Computed values

Within PET-MAD-S 1.6 (machine-learned potential), ZrSiC₂ (R3m, no. 160) is found to have a mean atomic volume of 13 Å³ per atom.